Computed values

MgSnN2 (I-42d) by MACE-MPA-0+D3(BJ) (machine-learned potential) => softest optical mode frequency at q = 0 (negative if unstable) 141.5 cm⁻¹
triclinic MgLa2FeSe5S (P1, No. 1) by GGA-PBEsol => enthalpy of formation -1.24 eV atom⁻¹
monoclinic Pb3CdSn2Te6 (Pm, No. 6), neutral oxygen at an interstitial site (O_i), 24-atom cell by GGA-PBEsol => density of electronic states g(E) within roughly 0.4 eV on either side of the Fermi level 0.362 states/eV per atom
tetragonal Ti5NiGa4 (110) surface (P4/mmm, No. 123), 3.9 Å film by GGA-PBEsol => vacuum work function 3.98 eV
monoclinic FeCo3Pt (010) surface (P21/m, No. 11), 3.6 Å film by EV93 => calculated energy band gap 0.00 eV
rhombohedral potassium hexafluoroiridate(V) (KIrF6) (R-3m, No. 166) by HISS => calculated energy band gap 2.95 eV
tetragonal Ru2CuO6 (100) surface (P42/mnm, No. 136), 6.7 Å film by MACE-MPA-0 (machine-learned potential) => surface energy γ 0.77 J m⁻²
orthorhombic calcium orthostannate (Ca2SnO4) (Pbam, No. 55), tantalum atom occupying a tin lattice site (Ta_Sn), 1 in 4 by HSE06 hybrid DFT (remark: doubtful: it includes the strain energy of another functional's geometry) => substitution energy -2.85 eV
Zn8AgSe9 (R3m), far pair by rMS-RPBEl (remark: doubtful: it includes the strain energy of another functional's geometry) => pair interaction energy E_int (negative values indicate attraction) -0.104 eV
triclinic Rh15Ir2Pt19 (P-1, No. 2), far pair by r2SCAN+SOC => density of electronic states g(E) within roughly 0.4 eV on either side of the Fermi level 1.429 states/eV per atom
tetragonal CaNi2In2 (100) surface (I4/mmm, No. 139), 4.3 Å film by GGA-PBEsol => vacuum work function 3.56 eV
Ti3Sn2N5 (C2/m), (100) surface, 20.0 Å film by GGA-PBEsol => surface energy γ -0.94 J m⁻²